We ran HSE06+D3 on monoclinic Bi3AsTe6 (No. 11) and found that its theoretical E_g is 0.61 eV.
We ran r²SCAN on orthorhombic Mo3MnB4 (No. 25) and found that its bulk modulus is 290 GPa.
We ran r²SCAN on tetragonal SmSF (No. 129) and found that its bulk modulus is 112 GPa.
We ran r²SCAN on Ti3GeO8 (P2/m) and found that its formation energy from the elements is -2.94 eV/atom.